DFT results

PBE gives Sn substituting for Al in AlCu (space group R-3m) (1 in 16) a lattice constant a of 2.818 Å, a c of 12.35 Å, a mean dopant–neighbour distance over the 12 closest atoms of 2.809 Å and a relative change in mean atomic volume of 2.292 %.
PBEsol gives CoNiSi₄ (space group R3̄m, #166) a lattice constant a of 3.777 Å and a c of 18.55 Å.